Zr₃Ti₃Ge₂P (P6̄2m, #189); PET-OMat-S (machine-learned potential); elastic constant C44: 102.8 GPa; Poisson's ratio (Hill average): 0.241; longitudinal speed of sound in a polycrystal: 6.269 km/s; transverse speed of sound in a polycrystal: 3.663 km/s; elastic Debye temperature: 464.9 K
WNiIrRh (I4̄m2, #119); PET-OMat-S (machine-learned potential); elastic constant C44: 166.8 GPa; Poisson's ratio (Hill average): 0.296; longitudinal speed of sound in a polycrystal: 5.393 km/s; transverse speed of sound in a polycrystal: 2.902 km/s; elastic Debye temperature: 401.8 K
V₆CN₂ (P312, #149); PET-OMAD-S (machine-learned potential); elastic constant C44: 152.5 GPa; Poisson's ratio (Hill average): 0.282; longitudinal speed of sound in a polycrystal: 8.332 km/s; transverse speed of sound in a polycrystal: 4.591 km/s; elastic Debye temperature: 700.5 K
CaLaPdAu (F4̄3m, #216); HSE; elastic constant C44: 21.37 GPa; Poisson's ratio (Hill average): 0.337; longitudinal speed of sound in a polycrystal: 3.390 km/s; transverse speed of sound in a polycrystal: 1.680 km/s; elastic Debye temperature: 193.0 K
TaCr (Pm-3m); GGA-PBEsol; elastic constant C44: 46.31 GPa; Poisson's ratio (Hill average): 0.371; longitudinal speed of sound in a polycrystal: 4.931 km/s; transverse speed of sound in a polycrystal: 2.232 km/s; elastic Debye temperature: 308.3 K
InGaNAs (R3m, #160); MACE-MPA-0 (machine-learned potential); elastic constant C44: 23.38 GPa; Poisson's ratio (Hill average): 0.356; Vickers hardness (empirical estimate): 3.553 GPa; longitudinal speed of sound in a polycrystal: 4.249 km/s; transverse speed of sound in a polycrystal: 2.010 km/s; elastic Debye temperature: 250.2 K
TlSiP (R3m); r²SCAN; elastic constant C44: 31.71 GPa; Poisson's ratio (Hill average): 0.256; longitudinal speed of sound in a polycrystal: 4.398 km/s; transverse speed of sound in a polycrystal: 2.519 km/s; elastic Debye temperature: 286.4 K
InNiVBr₆ (P312, #149); SevenNet-l3i5 (machine-learned potential) (remark: not the ground state; doubtful: it relaxed to a cell whose proportions differ from the given one's by over 8%); elastic constant C44: 8.23 GPa; Poisson's ratio (Hill average): 0.258; longitudinal speed of sound in a polycrystal: 2.601 km/s; transverse speed of sound in a polycrystal: 1.487 km/s; elastic Debye temperature: 159.7 K